Simulation summary

According to r2SCAN, Ca4ZnO5 (space group I4/m) has a mass density of 3.92 g/cc, an energy relative to competing phases of 65 meV per atom and an E_coh of 5.24 eV atom⁻¹. According to r2SCAN+rVV10, KLaTe2 (space group R-3m) has a mass density of 4.69 g/cc, an energy relative to competing phases of -90 meV per atom and an E_coh of 4.28 eV atom⁻¹. At the r2SCAN+rVV10 level, MgGa2SnAs4 (space group I-42m) shows a mass density of 4.87 g/cc, an energy relative to competing phases of 24 meV per atom and an E_coh of 3.35 eV atom⁻¹. At the r2SCAN level, NiHf3S6 (space group Pnma) shows a mass density of 6.55 g/cc, an energy relative to competing phases of 28 meV per atom and an E_coh of 5.74 eV atom⁻¹. According to r2SCAN, Sc2FeCo3 (space group R-3m) has a mass density of 6.42 g/cc, an energy relative to competing phases of -7 meV per atom, an E_coh of 4.76 eV atom⁻¹ and a Fermi-level density of states of 0.64 per eV per atom. At the r2SCAN level, In₁₇PaMo₂TcO₃₆ (space group P1) shows a mass density of 7.13 g/cc, an energy relative to competing phases of 54 meV per atom and an E_coh of 4.88 eV atom⁻¹. At the r2SCAN+rVV10 level, Ac₂Th (space group I4/mmm) shows a mass density of 9.63 g/cc, an energy relative to competing phases of 98 meV per atom, an E_coh of 4.59 eV atom⁻¹ and a Fermi-level density of states of 1.11 per eV per atom. According to r2SCAN, NbGaSi (space group Fdd2) has a mass density of 6.80 g/cc, an energy relative to competing phases of 96 meV per atom, an E_coh of 5.03 eV atom⁻¹ and a Fermi-level density of states of 0.30 per eV per atom. According to r2SCAN, BeScAlO₄ (space group Pnma) has a mass density of 3.66 g/cc, an energy relative to competing phases of 1 meV per atom and an E_coh of 6.67 eV atom⁻¹. At the r2SCAN level, ThAl₄C₄ (space group I4/m) shows a mass density of 5.72 g/cc and an E_coh of 5.97 eV atom⁻¹. At the r2SCAN+rVV10 level, La3AlSb5 (space group P63/mcm) shows a mass density of 6.93 g/cc, an energy relative to competing phases of 111 meV per atom, an E_coh of 4.33 eV atom⁻¹ and a Fermi-level density of states of 0.36 per eV per atom. At the r2SCAN level, BaInI₃ (space group Pnma) shows a mass density of 4.70 g/cc, an energy relative to competing phases of 16 meV per atom and an E_coh of 3.10 eV atom⁻¹. According to r2SCAN, KNa₃Mg₄H₁₂ (space group Im3̄) has a mass density of 1.58 g/cc and an E_coh of 2.26 eV atom⁻¹. According to r2SCAN+D4, Te6S3O20 (space group Pmn21) has a mass density of 4.59 g/cc and an energy relative to competing phases of 32 meV per atom. According to r2SCAN, LaSc₄GeN₃ (space group Cmcm) has a mass density of 4.90 g/cc, an energy relative to competing phases of 44 meV per atom, an E_coh of 5.95 eV atom⁻¹ and a Fermi-level density of states of 0.33 per eV per atom. At the r2SCAN level, ScTiC (space group R3̄m) shows a mass density of 3.78 g/cc, an energy relative to competing phases of 72 meV per atom, an E_coh of 6.07 eV atom⁻¹ and a Fermi-level density of states of 0.45 per eV per atom. According to r2SCAN, Y₃Sb₅O₁₂ (space group I2₁3) has a mass density of 5.68 g/cc, an energy relative to competing phases of 272 meV per atom and an E_coh of 5.10 eV atom⁻¹. At the r2SCAN level, Cu₂Co₂Te₅Se (space group Pmmn) shows a mass density of 7.12 g/cc, an energy relative to competing phases of 86 meV per atom, an E_coh of 3.20 eV atom⁻¹ and a Fermi-level density of states of 0.36 per eV per atom. At the PBEsol level, Ni₄Ge₃As (space group Pm) shows a mass density of 8.25 g/cc, an energy relative to competing phases of 9 meV per atom and a Fermi-level density of states of 0.40 per eV per atom. According to r2SCAN, monticellite (CaMgSiO₄) (space group Pnma) has a mass density of 3.06 g/cc, an energy relative to competing phases of -14 meV per atom and an E_coh of 6.05 eV atom⁻¹. As measured, CaMgSiO4 (Pnma) has a density of 3.06 g/cm³ (monticellite (olivine type)). At the r2SCAN+rVV10 level, Sn (space group P6/mmm) shows a mass density of 7.29 g/cc, an E_coh of 3.39 eV atom⁻¹ and a Fermi-level density of states of 0.464 per eV per atom. Measurements on Sn (I41/amd) find a cohesive energy of 301.7 kJ/mol. Measurements on Sn (β, white, I41/amd) find a density of 7298 kg/m³ (298 K). According to r2SCAN, PbHf6Ta2Sb4S24 (space group P-31m) has a mass density of 4.88 g/cc, an energy relative to competing phases of 35 meV per atom and an E_coh of 4.89 eV atom⁻¹. At the r2SCAN level, Na5WSbS8 (space group I-4) shows a mass density of 2.97 g/cc, an energy relative to competing phases of 12 meV per atom and an E_coh of 3.58 eV atom⁻¹. According to r2SCAN, IrBe₃ (space group P6₃/mmc) has a mass density of 9.58 g/cc, an energy relative to competing phases of 88 meV per atom, an E_coh of 5.08 eV atom⁻¹ and a Fermi-level density of states of 0.26 per eV per atom. According to r2SCAN, Rh₄Ga₂Al₃ (space group I4/mmm) has a mass density of 8.57 g/cc, an energy relative to competing phases of 79 meV per atom, an E_coh of 5.14 eV atom⁻¹ and a Fermi-level density of states of 0.35 per eV per atom. According to r2SCAN, YNi₆Ga₄ (space group P6̄m2) has a mass density of 8.03 g/cc, an energy relative to competing phases of 42 meV per atom, an E_coh of 4.37 eV atom⁻¹ and a Fermi-level density of states of 0.62 per eV per atom. According to r2SCAN, LiVMo2S6 (space group P63/mcm) has a mass density of 4.15 g/cc, an energy relative to competing phases of 10 meV per atom and an E_coh of 4.65 eV atom⁻¹. According to r2SCAN, Ta₂Nb₃C₄ (space group C2/m) has a mass density of 10.37 g/cc, an energy relative to competing phases of 35 meV per atom, an E_coh of 7.97 eV atom⁻¹ and a Fermi-level density of states of 0.28 per eV per atom. At the r2SCAN level, Mg₂SeS (space group Pmma) shows a mass density of 2.92 g/cc and an E_coh of 3.74 eV atom⁻¹. According to r2SCAN+D4, Ga₉Sb₇Se₉ (space group P3m1) has a mass density of 5.13 g/cc, an energy relative to competing phases of 54 meV per atom and a Fermi-level density of states of 0.00 per eV per atom. At the r2SCAN level, CsTa₂O₅F (space group Pna2₁) shows a mass density of 6.76 g/cc, an energy relative to competing phases of -46 meV per atom and an E_coh of 6.67 eV atom⁻¹. At the r2SCAN+U+rVV10 level, Co₄Cr₅O₁₉ (space group P1̄) shows a mass density of 2.44 g/cc and an energy relative to competing phases of 138 meV per atom.